Simulation summary

α-cristobalite SiO₂(101) with a single-silanol density of 4.9 nm⁻², band of the bend of OH bonded to Si (one mode per cell) at the reacting site after the step O-H* + Hf(NEt2)4 → O-Hf(NEt2)3* + HNEt2, supercell cross-section 1.6 nm² by PBEsol (remark: not checked against measurements; the product may have lower forms) → infrared intensity (per cell, field normal to the surface) 19 km/mol
otherwise H-saturated Si(110) surface, band of the symmetric Sn-H stretch of SnH3 bonded to Si (one mode per cell) at the reacting site after the step SnH4(g) → SnH3* + H* (at two bonded surface atoms (bare Si and bare Si)), supercell cross-section 1.3 nm² by PBEsol (remark: not checked against measurements; the product may have lower forms) → infrared intensity (per cell, field normal to the surface) 53 km/mol
amorphous InGaZnO4 with 6.9 OH per nm², band of the scissor of SiH2 bonded to N and O (one mode per cell) at the reacting site before the step O-H* + O-SiH2(NHtBu)* → (O)2SiH2* + tBuNH2 (earlier: SiH2(NHtBu)2 binds at O-H and loses NHtBu as tBuNH2), 1.2 nm² cell by r2SCAN+rVV10 (remark: not checked against measurements; one small patch, and a learned potential made the glass) → infrared intensity (per cell, field normal to the surface) 0.1 km/mol
hydroxylated α-Al₂O₃(0001) surface with 15.3 bridging OH groups per nm², band of the bend of OH bonded to two Al (one mode per cell) at the reacting site before the step O-MoCl4* + H2O → O-MoCl3(OH)* + HCl (earlier: MoCl5 binds at O-H and loses Cl as HCl), supercell cross-section 1.4 nm² by rev-vdW-DF2 (remark: not checked against measurements) → infrared intensity (per cell, field normal to the surface) 7.1 km/mol
hydroxylated (1̄11)-oriented monoclinic HfO₂ surface with 2.3 × 10¹⁴ terminal and 2.3 × 10¹⁴ bridging OH per cm², band of the bend of OH bonded to two Hf (the 2nd highest in wavenumber of 4 such; one mode per cell) at the reacting site after the step O-H* + O-Hf(OH)3* → (O)2Hf(OH)2* + H2O (earlier: HfCl4 binds at O-H and loses Cl as HCl, then H2O replaces the grafted group's Cl with OH, releasing HCl (three times)), supercell cross-section 1.3 nm² by rev-vdW-DF2 (remark: not checked against measurements; the product may have lower forms) → infrared intensity (per cell, field normal to the surface) 21 km/mol
β-phase Si₃N₄ (0001) surface with areal densities of 6.0 NH₂/nm² and 6.0 NH/nm², band of the symmetric N-H stretch of NH2 bonded to Si (one mode per cell) at the reacting site before the step N-HfCl3* + N2H4 → N-HfCl2(NHNH2)* + HCl (earlier: HfCl4 binds at N-H and loses Cl as HCl), supercell cross-section 1.5 nm² by PBEsol (remark: not checked against measurements; rough, from few k-points) → infrared intensity (per cell, summed over both in-plane directions) 7.4 km/mol
bare Mo(110) surface, band of the bend of CH bonded to two C and two Mo (mixed with the C-C stretch of CH bonded to two C and Mo; the highest in wavenumber of 7 such; one mode per cell) at the reacting site after the step RuCp2 → Ru(C5H5)* + C5H5*, supercell cross-section 1.1 nm² by r2SCAN+rVV10 (remark: not checked against measurements; the product may have lower forms) → infrared intensity (per cell, field normal to the surface) 0.0 km/mol
adsorbate-free Ge(100) with tilted dimers in a p(2×2) arrangement, band of the scissor of CH2 bonded to C and N (mixed with the antisymmetric deformation of CH3 bonded to N; antisymmetric deformation of CH3 bonded to C; 4 modes per cell) at the reacting site after the step Hf(NEtMe)4 → Hf(NEtMe)3* + NEtMe*, supercell cross-section 1.3 nm² by rev-vdW-DF2 (remark: not checked against measurements; the product may have lower forms) → infrared intensity (per cell, field normal to the surface) 2.8 km/mol
bare W(110) surface, band of the antisymmetric C-H stretch of CH3 bonded to Si and W (2 modes per cell) at the reacting site after the step SiMe3(NMe2) → SiMe3* + NMe2*, supercell cross-section 1.1 nm² by PBEsol (remark: not checked against measurements; the product may have lower forms) → infrared intensity (per cell, field normal to the surface) 0.0 km/mol
AlN(101̄0) passivated with one NH₂ group on every outermost Al and one H atom on every outermost N, band of the Mo-O stretch of O bonded to Mo (mixed with the bend of NH bonded to Al and Mo; the higher in wavenumber of 2 such; one mode per cell) at the reacting site after the step N-H* + MoO2Cl2 → N-MoO2Cl* + HCl, supercell cross-section 0.9 nm² by rev-vdW-DF2 (remark: not checked against measurements; the product may have lower forms) → infrared intensity (per cell, field normal to the surface) 0.4 km/mol
Ir(111) with 0.25 ML of O in fcc hollows, (2×2), band of the C-H stretch of CH2 bonded to two C (the 3rd highest in wavenumber of 3 such; one mode per cell) at the reacting site after the step Ru(EtCp)2 → C14H17Ru* + H* (Ru(EtCp)2 dissociates at a C-H bond of an ethyl's CH3), supercell cross-section 1.0 nm² by rev-vdW-DF2 (remark: not checked against measurements; the product may have lower forms) → infrared intensity (per cell, field normal to the surface) 6.1 km/mol
p(2×2)-O on Ru(0001) at a quarter monolayer in hcp hollows, band of the umbrella of CH3 bonded to Pt (the lower in wavenumber of 2 such; 2 modes per cell) at the reacting site after the step Pt(MeCp)Me3 → C9H15Pt* + H* (Pt(MeCp)Me3 dissociates at a C-H bond of the ring's methyl), supercell cross-section 1.0 nm² by PBEsol (remark: not checked against measurements; the product may have lower forms) → infrared intensity (per cell, field normal to the surface) 2.9 km/mol
hydroxylated hexagonal La₂O₃(0001) surface with 10.0 OH/nm², band of the O-H stretch of weakly hydrogen-bonded OH bonded to three La (the higher in wavenumber of 2 such; 2 modes per cell) at the reacting site before the step O-H* + MoO2Cl2 → O-MoO2Cl* + HCl, supercell cross-section 1.2 nm² by PBEsol (remark: not checked against measurements; one of several forms of this termination) → infrared intensity (per cell, field normal to the surface) 13 km/mol